Formula & Space group & Theory & Result \\
\hline
monoclinic SbSe2 & C2/m & r²SCAN+rVV10 & mean Bader charge (Sb) 1.00 e; mean Bader charge (Se) -0.50 e \\
Ba7MnFe6F34 & C2/m & r²SCAN+U & mean Bader charge (Ba) 1.76 e; mean Bader charge (Mn) 1.67 e; mean Bader charge (Fe) 2.13 e; mean Bader charge (F) -0.79 e \\
tetragonal Au3AgCa4 & I4/mmm & r2SCAN & mean Bader charge (Ca) 1.37 e; mean Bader charge (Ag) -1.05 e; mean Bader charge (Au) -1.48 e \\
monoclinic Am2MnCuO6 & P21/c & r²SCAN+U & mean Bader charge (Cu) 1.14 e; mean Bader charge (Mn) 1.93 e; mean Bader charge (Am) 2.15 e; mean Bader charge (O) -1.23 e \\
rhombohedral Zn16AuLa2 & R3m & r2SCAN & mean Bader charge (La) 1.41 e; mean Bader charge (Au) -0.96 e; mean Bader charge (Zn) -0.12 e \\
orthorhombic Bi2ScLiCs2 & Ibam & r²SCAN+rVV10 & mean Bader charge (Cs) 0.68 e; mean Bader charge (Li) 0.87 e; mean Bader charge (Sc) 1.51 e; mean Bader charge (Bi) -1.87 e \\
monoclinic ZnCuGe2O6 & C2/c & r²SCAN+U & mean Bader charge (Cu) 1.31 e; mean Bader charge (Zn) 1.40 e; mean Bader charge (Ge) 2.46 e; mean Bader charge (O) -1.27 e \\
tetragonal RhGaMgO4 & P4122 & r2SCAN & mean Bader charge (Mg) 1.75 e; mean Bader charge (Ga) 1.98 e; mean Bader charge (Rh) 1.33 e; mean Bader charge (O) -1.27 e \\
tetragonal Y4As3S & I4/mmm & r2SCAN & mean Bader charge (Y) 1.81 e; mean Bader charge (As) -1.90 e; mean Bader charge (S) -1.56 e \\
alpha-niobium oxide phosphate & - & r2SCAN & mean Bader charge (Nb) 2.94 e; mean Bader charge (P) 3.93 e; mean Bader charge (O) -1.37 e \\
monoclinic C7H6ClN5 & P21/c & r²SCAN+rVV10 & mean Bader charge (C) 0.30 e; mean Bader charge (H) 0.23 e; mean Bader charge (N) -0.64 e; mean Bader charge (Cl) -0.23 e \\
monoclinic WAg2Te4O12 & C2/c & r2SCAN & mean Bader charge (Ag) 0.72 e; mean Bader charge (W) 3.09 e; mean Bader charge (Te) 2.42 e; mean Bader charge (O) -1.18 e \\
monoclinic Cd2P3Cl & C2/c & r2SCAN & mean Bader charge (Cd) 0.78 e; mean Bader charge (P) -0.28 e; mean Bader charge (Cl) -0.71 e \\
hexagonal OsZrAs & P-62m & r2SCAN & mean Bader charge (Zr) 1.62 e; mean Bader charge (Os) -0.78 e; mean Bader charge (As) -0.84 e \\
monoclinic Ga8Zn3La3 & C2/m & r2SCAN & mean Bader charge (La) 1.38 e; mean Bader charge (Zn) -0.25 e; mean Bader charge (Ga) -0.43 e \\
monoclinic Mg2La2Sb3 & C2/m & r²SCAN+rVV10 & mean Bader charge (La) 1.48 e; mean Bader charge (Mg) 1.53 e; mean Bader charge (Sb) -2.01 e \\
Sr8Cr3N8 & C2/m & r2SCAN & mean Bader charge (Sr) 1.41 e; mean Bader charge (Cr) 0.67 e; mean Bader charge (N) -1.66 e \\
orthorhombic Zn5Pt6Mn & Cmmm & r2SCAN & mean Bader charge (Mn) 1.04 e; mean Bader charge (Pt) -0.72 e; mean Bader charge (Zn) 0.65 e \\
tetragonal InPtFeO6 & P42nm & r²SCAN+U & mean Bader charge (Fe) 1.97 e; mean Bader charge (Pt) 2.01 e; mean Bader charge (In) 2.03 e; mean Bader charge (O) -1.00 e \\
Y2CoC & Immm & r²SCAN+rVV10 & mean Bader charge (Y) 1.12 e; mean Bader charge (Co) -0.49 e; mean Bader charge (C) -1.75 e \\
cubic AlOsRuTa & F-43m & r2SCAN & mean Bader charge (Ta) 1.50 e; mean Bader charge (Ru) -1.33 e; mean Bader charge (Os) -2.23 e; mean Bader charge (Al) 2.05 e \\
phenakite-type lithium zinc orthophosphate & - & r2SCAN & mean Bader charge (Li) 0.90 e; mean Bader charge (Zn) 1.40 e; mean Bader charge (P) 3.88 e; mean Bader charge (O) -1.55 e \\
rhombohedral SnCu8Mg3 & R3m & r2SCAN & mean Bader charge (Mg) 1.58 e; mean Bader charge (Cu) -0.57 e; mean Bader charge (Sn) -0.18 e \\
cubic Ru4PrSb12 & Im-3 & r2SCAN & mean Bader charge (Pr) 1.62 e; mean Bader charge (Ru) -0.54 e; mean Bader charge (Sb) 0.04 e \\
tetragonal Pd5MgSe & P4/mmm & r2SCAN & mean Bader charge (Mg) 1.62 e; mean Bader charge (Pd) -0.30 e; mean Bader charge (Se) -0.13 e \\
orthorhombic Ti13Ge3 & Pmm2 & r2SCAN & mean Bader charge (Ti) 0.42 e; mean Bader charge (Ge) -1.83 e \\
ReF5 & C2/c & r²SCAN+rVV10 & mean Bader charge (Re) 2.93 e; mean Bader charge (F) -0.59 e \\
orthorhombic Sn2Ga2Ba3 & Immm & r2SCAN & mean Bader charge (Ba) 1.20 e; mean Bader charge (Ga) -0.56 e; mean Bader charge (Sn) -1.24 e \\
Cu7Si & Fm-3m & r2SCAN & mean Bader charge (Cu) -0.01 e; mean Bader charge (Si) 0.05 e \\
CoInTiS3 & P21/m & r2SCAN & mean Bader charge (Co) 0.62 e; mean Bader charge (In) 0.70 e; mean Bader charge (Ti) 1.77 e; mean Bader charge (S) -1.03 e \\
orthorhombic LaBa2GeS5 & Cmc21 & r²SCAN+rVV10 & mean Bader charge (Ba) 1.50 e; mean Bader charge (La) 1.90 e; mean Bader charge (Ge) 1.03 e; mean Bader charge (S) -1.19 e \\
orthorhombic ZnTlP3O9 & Pbcm & r2SCAN & mean Bader charge (Tl) 0.87 e; mean Bader charge (Zn) 1.49 e; mean Bader charge (P) 3.87 e; mean Bader charge (O) -1.55 e \\